First-principles data

Task: estimate the r2SCAN meta-GGA result for Cu4AuZn (C2/m).
Answer: volume per atom 13 A^3/atom

Q: What does r2SCAN meta-GGA give for HfZrRu2H6 (Amm2)?
A: The volume per atom is 9 A^3/atom.

Q: What does r2SCAN meta-GGA give for Sn2WO5 (P2_1/c)?
A: The volume per atom is 17 A^3/atom.

Q: What does r2SCAN meta-GGA give for CuZn3InS5 (P1)?
A: The electronic dielectric permittivity εel (r2SCAN meta-GGA) is 6.22.

Task: estimate the r2SCAN+U+rVV10 result for a (001)-oriented surface of Hf2WO6 (C2/m).
Answer: surface energy σ 1.4 J m⁻²

Task: estimate the HSE06 hybrid DFT result for In10Si2O19 (Pm).
Answer: calculated direct gap Eg^dir 3.12 eV

Task: estimate the r2SCAN meta-GGA result for tetragonal strontium disilicide.
Answer: magnetic moment per atom 0.0 Bohr magnetons per atom

Q: What does r2SCAN meta-GGA give for HfZr4N (C2/c)?
A: The shear modulus G is 61 GPa and the E is 157 GPa.

Task: estimate the r2SCAN meta-GGA result for Co8RuGe8Te7 (P1).
Answer: volume per atom 17 A^3/atom

Q: What does r2SCAN meta-GGA give for Ca2ZnAsN (P2_1/m)?
A: The density is 3.98 g cm⁻³, the energy relative to competing phases is -35 meV atom⁻¹ and the cohesive energy per atom is 3.71 eV/atom.

Task: estimate the r2SCAN+rVV10 result for a (001)-oriented surface of VW2O8 (C2/m).
Answer: surface energy σ 0.3 J m⁻²

Q: What does r2SCANh give for NiO(OH) (nickel(III) oxide hydroxide) (Cm)?
A: The volume per atom is 8 A^3/atom.